When AlCo$_7$Si$_8$ (P1) (dopants far apart) is calculated with DFT (r2SCAN), the shortest Al–Al distance is 4.458 Å.

We ran DFT (r2SCAN) on AlPt$_{13}$Pd$_2$ (P4/mmm) (dopants far apart) and found that its shortest Al–Al distance is 5.546 Å.

We ran DFT (r2SCAN) on AlFe$_9$Si$_6$ (C2/m) (dopants far apart) and found that its shortest Al–Al distance is 3.572 Å.

When Cd9Al2Zn13O24 (P3) (far pair) is calculated with DFT (r2SCAN), the shortest Al–Al distance is 6.003 Å.